First-principles data

crystal; symmetry; method; RI (long-wavelength limit); electronic contribution to the dielectric constant; 589 nm refractive index; long-wavelength Δn; Δn(589 nm); direct absorption onset at α = 1 μm⁻¹ [eV]
B1 Cr1 N1 O1; Pmc2_1; r2SCAN shifted to the HSE06 gap; 2.74; 7.51; 3.10; 0.276; 0.452; 2.43
Pb7Bi4Se13; C2/m; r2SCAN+rVV10 shifted to the HSE06 gap; 3.98; 15.8; 5.47; 0.441; 1.029; 1.38